{"formula": "non-crystalline InGaZnO4", "case": "Zn atom (bonded to 5 O; to 4 O without the defect; 3.49 Å from the defect) at interstitial H (charge +1; as a hydroxyl; nearest metals Zn at 2.5 Å, Zn at 2.5 Å, In at 2.6 Å, Zn at 2.7 Å and Ga at 3.1 Å)", "xc": "LAK on r²SCAN geometries", "remark": "such values missed their lab check; a learned potential made the glass; includes a lasting rearrangement of the glass", "quadrupole coupling C_Q of ⁶⁷Zn [MHz]": 23.2}